First-principles data

Compound & Case & Functional & Remark & Log10 of the uptake rate on Mo(110) over that on methylated SiO2 (150 °C) & Log10 of the uptake rate on Mo(110) over that on methylated SiO2 (250 °C) & Log10 of the uptake rate on Mo(110) over that on methylated SiO2 (350 °C) \\
\hline
bare Mo(110) versus amorphous SiO2 with 4.1 Si-CH3 per nm² & initial uptake of Mo(CO)6 with no inhibitor, precursor at 10 Pa & transition-state theory on r2SCAN+rVV10 (no better than guessing on published processes) & this method missed its lab check on sticking probabilities; first steps on ideal surfaces, not a film's selectivity; one patch of a glass that a learned potential made; the slab may have a lower form; this approach missed its lab check on selectivity; uptake on Mo(110) may be too high & 13.8 & 11.8 & 10.4 \\